hydroxylated (101) surface of α-cristobalite SiO$_2$, 4.9 OH nm⁻², all single silanols, reaction O-Ni(iPr-amd)* + N2H4 → O-Ni(NHNH2)* + HiPr-amd (co-reactant's ligand exchange; following O-H* + Ni(iPr-amd)2 → O-Ni(iPr-amd)* + HiPr-amd; the grafted Ni is bonded to one O and one OH of the surface; iPr-amd = N,N'-diisopropylacetamidinato), 1.63 nm² cell by transition-state theory on rev-vdW-DF2//r2SCAN+rVV10 (remark: r2SCAN+rVV10 missed its lab check on barriers; a higher saddle may lie on the way; a spin crossing wasn't calculated; the products lie above the transition state; the reference surface isn't in its lowest form; the reference surface relaxed to a lower form; the surface rearranged as it relaxed) → log10 k$_{ads}$→TS (k in s⁻¹) at 100 °C 3.6, log10 k$_{ads}$→TS (k in s⁻¹) at 200 °C 5.5, log10 k$_{ads}$→TS (k in s⁻¹) at 300 °C 6.8, log10 k$_{ads}$→TS (k in s⁻¹) at 400 °C 7.8
2×1-reconstructed Ge(001), otherwise H-terminated, reaction SiCl3* + H* → SiCl2* + HCl(g) (elimination from an adsorbed fragment; the group's Cl leaves with the other site's H, and its Si atom bonds to that site) at neighbouring atoms of two dimers in one row (Ge-SiCl3 and Ge-H), 2.56 nm² cell by transition-state theory on RPBE//r2SCAN+rVV10 (remark: not checked against measurements) → log k (base 10, s⁻¹), 300 °C -6.8, log k (base 10, s⁻¹), 400 °C -3.7, log k (base 10, s⁻¹), 500 °C -1.4
β-Si$_3$N$_4$(0001) slab with 6.0 NH$_2$ and 6.0 NH surface sites per nm², reaction N-H* + AlMeCl2 → N-AlCl2* + CH4 (first ligand exchange), 1.50 nm² cell by transition-state theory on HSE06-D3(BJ)//r2SCAN+rVV10 with a CCSD(T) cluster correction (remark: r2SCAN+rVV10 missed its lab check on barriers) → log10 surface reaction rate constant (s⁻¹, from the adsorbed state, 100 °C) -9.4, log10 surface reaction rate constant (s⁻¹, from the adsorbed state, 200 °C) -4.6, log10 surface reaction rate constant (s⁻¹, from the adsorbed state, 300 °C) -1.4, log10 surface reaction rate constant (s⁻¹, from the adsorbed state, 400 °C) 0.8